According to HSE03, Ge4SSe2Te in #10 (pressurized to 1.5 GPa) has a computed band gap of 0.00 eV.

At the PBEsol+DMFT level, NbAl6 in C2/m (+1.6% uniaxial strain along [001], other dimensions held) shows a computed band gap of 0.00 eV.

At the HSE06+D3 level, Sn2PtS3Se3 in P3m1 (-1.6% biaxial strain in the (0001) plane) shows a computed band gap of 1.14 eV.

At the PBEsol level, BaRuO3 in #186 (+3% (10-10) biaxial strain, out-of-plane dimension fixed) shows a computed band gap of 0.00 eV.